According to r²SCAN, the recoil ejection of GeH from the surface of H/Ge(100)-(2×1) (two H per dimer, one on each atom) (kick along the outward normal to the group GeH as a whole, which has 3 Ge-Ge bonds to the surface and whose Ge lies 1.45 Å below the highest atom, 1.28 nm² cell at 0 K) (remark: Bader's method divides the host's own bonds unreliably) has a Bader partial charge on the recoil germanium atom before it is kicked of 0.28 e and an average Bader charge on the bonded Ge neighbours prior to recoil of 0.09 e.